[HSE06 + SOC] InGaAs (In content 31.25%)/In₀.₆₂₅Ga₀.₃₇₅As₀.₁₈₇₅P₀.₈₁₂₅ heterojunction, coherently strained to (001)-oriented In₀.₂₅Ga₀.₇₅As: band offset CBM(In₀.₆₂₅Ga₀.₃₇₅As₀.₁₈₇₅P₀.₈₁₂₅) − CBM(In₀.₃₁₂₅Ga₀.₆₈₇₅As) = 0.266 eV, band offset VBM(In₀.₃₁₂₅Ga₀.₆₈₇₅As) − VBM(In₀.₆₂₅Ga₀.₃₇₅As₀.₁₈₇₅P₀.₈₁₂₅) = 0.373 eV, computed band gap of In₀.₃₁₂₅Ga₀.₆₈₇₅As = 0.809 eV, computed band gap of In₀.₆₂₅Ga₀.₃₇₅As₀.₁₈₇₅P₀.₈₁₂₅ = 1.45 eV
[r2SCAN] WC contact on Cd₂SeTe(001): specific interfacial energy = 2.66 J/m^2
[HSE06 + SOC] In0.8125Ga0.1875As0.5625P0.4375/In0.9375Ga0.0625P on InP(001): band offset CBM(In₀.₉₃₇₅Ga₀.₀₆₂₅P) − CBM(In₀.₈₁₂₅Ga₀.₁₈₇₅As₀.₅₆₂₅P₀.₄₃₇₅) = 0.208 eV, band offset VBM(In₀.₈₁₂₅Ga₀.₁₈₇₅As₀.₅₆₂₅P₀.₄₃₇₅) − VBM(In₀.₉₃₇₅Ga₀.₀₆₂₅P) = 0.277 eV, computed band gap of In₀.₈₁₂₅Ga₀.₁₈₇₅As₀.₅₆₂₅P₀.₄₃₇₅ = 0.880 eV, computed band gap of In₀.₉₃₇₅Ga₀.₀₆₂₅P = 1.36 eV
[r2SCAN+rVV10] GaN(112̄0) [P6₃mc] covered by TiO(001) [C2/m] (remark: this method failed a lab check: work of separation): work of separation = 2.53 J/m^2
[r2SCAN+rVV10] Ga₄Ti₃O₁₂ [C2/m], partner: Cu(001), face: (2 0 -1): work of adhesion to Cu(001) (r2SCAN+rVV10) = 0.44 J/m^2, wetting ratio Wad/2γ with Cu(001) (r²SCAN+rVV10) = 0.11, γ_int with Cu(001) (r²SCAN+rVV10) = 2.74 J/m^2
[r2SCAN] HfSi on top of a-ZrO₂ (remark: a learned potential made the glass): workfunction of the detached gate metal = 3.62 eV, work per unit area to separate the interface without relaxation = 2.78 J/m^2
[r2SCAN+rVV10 with HSE06 band edges] Be₂C(111) [Fm3̄m] on top of SiC(111)B [F4̄3m]: band offset VBM(Be₂C) − VBM(SiC) = 2.05 eV, band offset CBM(Be₂C) − CBM(SiC) = 1.74 eV
[r2SCAN+rVV10 with HSE06 band edges] NaF(100) [Fm3̄m] on top of MoS₂(0001) [P6₃/mmc]: band offset VBM(NaF) − VBM(MoS₂) = -2.74 eV, band offset CBM(NaF) − CBM(MoS₂) = 4.65 eV
[r2SCAN] Ni₃In [P6₃/mmc]: modulus of rigidity (G) = 65 GPa, elastic modulus (E) = 173 GPa
[r2SCAN] Ir₂Si contact on Si(110): specific interfacial energy = -0.158 J/m^2
[r2SCAN] Ti₃V₅C₃ [P4/mmm]: V/N = 12 Å³ per atom
[r2SCAN+rVV10] SrCu₂O₂(100) [I4₁/amd] covered by Al(111) [Fm3̄m]: d_min (film–substrate) = 1.70 angstrom, interfacial dipole shift = 0.431 eV
[r2SCAN with HSE06 band edges] W contact on InGaAs₂(001) (remark: this method failed a lab check: a barrier's change between two contacts on one III–V crystal; this method failed a lab check: a barrier's change between two nitrides or other such compounds on Si or Ge): ΦBn = -0.0969 eV, ΦBp = 0.616 eV
[r2SCAN+rVV10] Sr₄P₂O(001) [I4/mmm] covered by NaH(100) [Fm3̄m]: work of separation = 0.367 J/m^2, d_min (film–substrate) = 2.64 angstrom, interfacial dipole shift = -0.619 eV
[HSE06 + SOC] InAs0.75P0.25/In0.375Al0.625As on InP(001): band offset CBM(In₀.₃₇₅Al₀.₆₂₅As) − CBM(InAs₀.₇₅P₀.₂₅) = 0.752 eV, band offset VBM(InAs₀.₇₅P₀.₂₅) − VBM(In₀.₃₇₅Al₀.₆₂₅As) = 0.288 eV, computed band gap of InAs₀.₇₅P₀.₂₅ = 0.570 eV, computed band gap of In₀.₃₇₅Al₀.₆₂₅As = 1.61 eV
[r2SCAN+rVV10] I4/mmm In(001) on I41/a CaWO4(001): d_min (film–substrate) = 2.70 angstrom, interfacial dipole shift = 0.205 eV
[r2SCAN+rVV10] K₂Te(110) [Fm3̄m] covered by SrRuO₃(100) [Pnma] (remark: this method failed a lab check: work of separation): work of separation = 0.952 J/m^2
[r2SCAN+rVV10] Y₂MoO₆(010) [C2/c] covered by YTaO₄(001) [P2/c], fit 2: work of separation = 2.48 J/m^2, d_min (film–substrate) = 2.20 angstrom, interfacial dipole shift = 0.408 eV
[r2SCAN+rVV10 with HSE06 band edges] MgCl₂(0001) [P3̄m1] on top of GaSe(0001) [P6̄m2]: band offset VBM(MgCl₂) − VBM(GaSe) = -3.57 eV, band offset CBM(MgCl₂) − CBM(GaSe) = 1.65 eV
[r2SCAN+rVV10] Pd(001)/NaTaO₃(010): interfacial spacing d = 2.18 angstrom
[r2SCAN] Ti5SnN [C2/m]: maximum on-site magnetic moment = 0.64 μ_B, volume magnetization μ0M = 0.00 T, magnitude of the spin polarization at the Fermi level = 0.00 %, ferromagnetic stabilization energy relative to the lowest competing magnetic order = -13 meV per magnetic atom
[r2SCAN+rVV10 with HSE06 band edges] NaCl(100) [Fm3̄m] on top of SrTiO₃(100) [Pm3̄m]: band offset VBM(NaCl) − VBM(SrTiO₃) = -0.109 eV, band offset CBM(NaCl) − CBM(SrTiO₃) = 3.24 eV
[r2SCAN+rVV10 with HSE06 band edges] CuBr(110) [F4̄3m] on top of Bi₂MoO₆(100) [Pca2₁]: band offset VBM(CuBr) − VBM(Bi₂MoO₆) = 2.01 eV, band offset CBM(CuBr) − CBM(Bi₂MoO₆) = 1.16 eV
[r2SCAN+rVV10 with HSE06 band edges] NaBr(100) [Fm3̄m] covered by AuSn(101̄0) [P6₃/mmc], fit 2 (remark: this method failed a lab check: a barrier's change between two metals on one substrate): ΦBn = 2.14 eV, ΦBp = 3.20 eV
[r2SCAN+rVV10 with HSE06 band edges] NbS₂/1L-PtS₂ contact (remark: this method failed a lab check: a barrier's change between two contacts, against spectra): ΦBn = 1.75 eV, ΦBp = 0.901 eV
[r2SCAN+rVV10 with HSE06 band edges] CaSnO₃(010) [Pnma] covered by NbN(101̄0) [P6̄m2] (remark: this method failed a lab check: a barrier's change between two metals on one substrate): ΦBn = 1.45 eV, ΦBp = 2.76 eV
[r2SCAN+rVV10] Sr₃SiO(100) [Pnma] covered by KMgF₃(110) [Pm3̄m]: work of separation = 0.551 J/m^2, d_min (film–substrate) = 2.51 angstrom, interfacial dipole shift = -0.278 eV
[r2SCAN+rVV10 with HSE06 band edges] InSe(0001) [P6₃/mmc] on top of BaF₂(111) [Fm3̄m]: band offset VBM(InSe) − VBM(BaF₂) = 3.52 eV, band offset CBM(InSe) − CBM(BaF₂) = -4.19 eV
[r2SCAN+rVV10] BAs(110) [F4̄3m] covered by YGe₃(010) [Cmcm], fit 3: d_min (film–substrate) = 2.03 angstrom, interfacial dipole shift = -0.279 eV
[r2SCAN+rVV10 with HSE06 band edges] GaS(0001) [P6₃/mmc] on top of AlF₃(0001) [R3̄c]: band offset VBM(GaS) − VBM(AlF₃) = 8.36 eV, band offset CBM(GaS) − CBM(AlF₃) = -0.111 eV
[r2SCAN] L21 Co₂FeAl: V/N = 11 Å³ per atom
[r2SCAN+rVV10] AgAlS₂(110) [I4̄2d] covered by ZnS(110) [F4̄3m]: work of separation = 0.520 J/m^2, d_min (film–substrate) = 2.28 angstrom, interfacial dipole shift = -0.640 eV